Calculations on a Zn atom (neighbours O at 1.86, 1.96 and 2.04 Å; nearest metal Ga at 2.76 Å; 2.26 Å from the defect) at an O vacancy with one H 2.6 Å away (charge 0; as H on metal; the missing O was bonded to 1 Ga and 3 Zn; the metals nearest to the vacant site are Ga at 2.0 Å, Zn at 2.3 Å, Zn at 2.6 Å, Zn at 2.8 Å and Zn at 3.3 Å) in a-InGaZnO4 at a low density of 5.53 g/cm³ with HSE06 on r2SCAN geometries (remark: not checked against measurements; a learned potential made the glass; the structure isn't a minimum in HSE06; it may ionize in a larger cell; the isotropic part lacks core polarization; this form is never the stable one in HSE06) yield an A_iso(⁶⁷Zn) of 149 MHz, a principal ⁶⁷Zn HFCC (smallest in magnitude) of 143 MHz, a principal ⁶⁷Zn hyperfine coupling constant of intermediate magnitude of 144 MHz and a largest-magnitude ⁶⁷Zn A-tensor principal component of 160 MHz.